DFT results

CaAg2GeS4 (space group I222, orthorhombic) by HSE06 -> E_form -0.79 eV/atom
Mo-Nb-Ni compound MoNbNi (space group Ima2, orthorhombic) by PBEsol -> compression modulus 240 GPa
monoclinic Ba2BiTaO6 by PBEsol -> V/N 15.5 Å³/atom
VSi4C5 (space group P3m1, trigonal) by PET-OMat-S (machine-learned potential) -> lowest ω_opt(Γ) (< 0 if imaginary) 110.1 cm⁻¹
CsZnSbBr4Cl2 (space group C2, monoclinic) by r²SCAN+D3(BJ) (remark: doubtful) -> m_e* 1.26 m0
Zr-Ni compound ZrNi5 (space group Cmmm, orthorhombic), ε = +1.6% along [010], all other strain components zero by HSE06 -> N(E) within ~0.2 eV of E_F 0.398 states/eV per atom, strain energy E_s 2.385 meV atom⁻¹, σ (uniaxial, tension positive) 3.927 GPa
Pt-Pd-Ag-In compound PtPdAgIn (space group Pmmm, orthorhombic) by vdW-DF2 -> E_form -0.27 eV/atom
Zr-Mo-Au compound Zr2MoAu (space group Fm-3m, cubic), (001) plane strained biaxially by +2% by PET-OMat-S (machine-learned potential) (remark: without LO-TO splitting) -> highest optical phonon frequency at Γ 198 cm⁻¹